Calculated properties

Within PBEsol on HSE06 geometries, the vanadium interstitial in diamond cubic elemental silicon (charge +2, spin 3/2, about Td symmetry, nucleus: Si with 4 Si at 2.36 to 2.42 Å and 1 V at 2.76 Å, 2.76 Å from the atom with the most spin, mean of 6 alike) is found to have a Voronoi spin population of the atom of 0.076 electrons.